DFT results

With GGA-PBEsol, we obtain for V_Al-N_i in Al3 Cu2 in P-3m1, no. 164 (vacancy on the 2d Al site, in a hole beside the vacant site) (remark: not checked against measurements; a lower pair with a displaced host atom isn't counted; only metastable, as the same atoms are lower as a pair) a ΔEf relative to the most stable N site (Cu-rich limit set by E_f = 0 for a native defect) of 1.27 eV, a ΔEf relative to the most stable N site (Al-rich limit set by E_f = 0 for a native defect) of 1.85 eV and a defect formation energy relative to the lowest-energy N site, with chemical potentials halfway between their extremes of 1.51 eV.